Within DFT-LDA, RuGe [No. 221] (remark: without LO-TO splitting) is found to have a highest-frequency Γ mode without LO–TO splitting of 169 cm^-1. SrSbBiO6 [No. 149] (-1.5% uniaxial strain along [11-20]) was studied in GGA-PBEsol (remark: without LO-TO splitting), where its highest-frequency Γ mode without LO–TO splitting equals 621 cm^-1. Sc3GeO [No. 221] was studied in DFT-LDA (remark: without LO-TO splitting), where its highest-frequency Γ mode without LO–TO splitting equals 562 cm^-1. AuTa [No. 59] was studied in GGA-PBEsol (remark: without LO-TO splitting), where its highest-frequency Γ mode without LO–TO splitting equals 174 cm^-1.